Q: What does DFT-PBEsol give for the (11-20) surface of AlBNP in P3m1 (7.9 Å film)?
A: The surface energy is 1.43 J/m2.

Q: What does r2SCAN+rVV10 give for the Cr1 N3 Zr2(010) surface in Immm, No. 71 (film 9.0 angstroms in thickness) (remark: doubtful: it includes the strain energy of another functional's geometry)?
A: The surface energy is 1.57 J/m2.

Q: What does vdW-DF-C09 give for the La2 Sr1(10-11) surface in P-3m1, No. 164 (film 12.4 angstroms in thickness)?
A: The surface energy is 0.96 J/m2.

Task: estimate the r2SCAN+rVV10 result for the Al5 Fe1(001) surface in Pmma, No. 51 (film 13.9 angstroms in thickness).
Answer: surface energy 1.53 J/m2

Q: What does PET-OMAD-S (machine-learned potential) give for the In4 Sb1 Te3(100) surface in I4/mmm, No. 139 (film 9.2 angstroms in thickness)?
A: The surface energy is 0.25 J/m2.

Task: estimate the DFT-r2SCAN result for the Co6 Ge6 Sc1(10-11) surface in P6/mmm, No. 191 (film 11.3 angstroms in thickness).
Answer: surface energy 1.70 J/m2

Task: estimate the HSE12s result for the Al5 P4 Sb1(010) surface in Cm, No. 8 (film 4.0 angstroms in thickness) (remark: doubtful: it includes the strain energy of another functional's geometry).
Answer: surface energy 0.70 J/m2

Task: estimate the DFT-r2SCAN result for the Ag3 In3 Zn1(0001) surface in P63/mmc, No. 194 (film 6.7 angstroms in thickness).
Answer: surface energy 0.78 J/m2